First-principles data

According to Boltzmann equation in r2SCAN, LaPaO4 in R-3m (temperature: 300) has a r²SCAN-calculated mean κ$_{ph}$ at 300 K of 9.3 W/m·K, a smallest principal value of the lattice thermal conductivity tensor at 300 K from the Boltzmann transport equation with r²SCAN of 9.17 W/m·K, a max-to-min anisotropy ratio of the phonon thermal conductivity at 300 K from r²SCAN BTE calculations of 1.05, an average relative linewidth ⟨Γ/ω⟩ at 300 K from the r2SCAN phonon Boltzmann equation of 1.94 % and a fraction of the phonon thermal conductivity carried by interband tunneling at 300 K (r2SCAN BTE) of 3.24 %.
At the r2SCAN+U level, CsCuO in Pnma, No. 62 shows a calculated VBM–CBM gap of 1.75 eV.
At the r2SCAN level, the (011) Mg$_{2}$AsI$_{6}$Br surface in P$\bar{1}$, No. 2 shows a surface energy σ of 0.11 J/m2.
According to HSE06, LaY$_{3}$Rh$_{3}$PtSbTe$_{3}$ in R3m, No. 160 has a calculated smallest direct band-gap energy E$_{g}$,dir of 0.82 eV.
According to perturbation theory (r2SCAN), KAg$_{3}$Sn$_{4}$Ge$_{3}$Si$_{3}$As$_{12}$ in P1, No. 1 has an electronic dielectric constant supplied to AMSET of 14.9.
According to AMSET without the carriers' screening of phonons (r2SCAN's bands fitted to HSE06's, with spin-orbit coupling), Bi6WO12 in R-3 (temperature: 900, bands: hse06, carriers: electrons, doping: 19) has a Seebeck coefficient calculated with AMSET at 900 K and an electron concentration of 10¹⁹ cm⁻³ of -434 μV/K, a peak n-type thermoelectric power factor S²σ at 900 K from AMSET of 2.5 μW/(cm K²), a maximum n-type power factor along the best axis at 900 K (AMSET) of 3.2 μW/(cm K²), an n-type power factor anisotropy at 900 K (AMSET, best-axis peak over worst-axis value at the same doping) of 3.1 and a zT_max (n-type, 900 K, assumed κ$_{lat}$) of 0.20.
At the rev-vdW-DF2 level, Sb$_{2}$Te in P$\bar{3}$m1, No. 164 shows a net magnetization of 0.00 μB per atom.
At the Boltzmann equation in PET-MAD, on a structure that the potential relaxed and DFT didn't level, ordered Mg$_{0.75}$Zn$_{0.25}$Se in P$\bar{4}$3m, No. 215 (temperature: 300) shows a coherence fraction κ$_{C}$/κ$_{L}$ at 300 K (MLIP, BTE) of 1.58 %, a relative weight of the four-phonon channel in the scattering of phonons that carry heat, from MLIP-based Boltzmann transport at 300 K of 14.4 %, a Λ$_{50}$ at 300 K (phonon BTE, MLIP) of 112.5 nm, a 300 K lattice thermal conductivity (LTC) along a from the Peierls–Boltzmann equation using a machine-learned potential of 16.72 W/m·K, a lattice thermal conductivity along the b axis at 300 K from the Boltzmann transport equation with a machine-learning potential of 16.72 W/m·K and a lattice thermal conductivity along the c axis at 300 K (BTE, MLIP) of 16.72 W/m·K.
At the r2SCAN level, the (10-13) surface of CaO in P63/mmc shows a surface energy σ of 1.26 J/m2. When CaO (Fm-3m) is measured, the mean surface energy is 1.37 J/m² (powder, 296 K, surface enthalpy from heat of solution, heat of dissolution).
According to phonons alone in r2SCAN, at 300 K, Ti$_{3}$SiC$_{2}$ MAX phase has a r2SCAN electron mean free path at 300 K of 9.0 nm.
According to r2SCAN, NaLi$_{3}$Cu$_{2}$Sn$_{2}$ in R3m, No. 160 has an atomic volume of 16.5 Å³ per atom.
According to r2SCAN+rVV10, HgCd2BeTe4 in Pmm2 has a shear modulus μ of 17 GPa and a modulus of elasticity of 46 GPa.